Calculated properties

compound, system, theory, remark, "band shift due to the defect at cation plane 7, relative to EF [eV]", "band shift due to the defect at cation plane 8, relative to EF [eV]"
a shorted capacitor of wurtzite Al0.67Sc0.33N (0001) between Pt(111) electrodes, "8 cation planes thick, ordered alloy with zigzag chains of the rarer cation, fcc Pt strained to fit the film, abrupt single-domain model, polarized from bottom to top, with one added N atom in the layer of cation plane 7 from the bottom, one per 55 Å², neutral cell, planes counted from the interface that the polarization points away from", r2SCAN+rVV10, not checked against measurements, 0.02, 0.07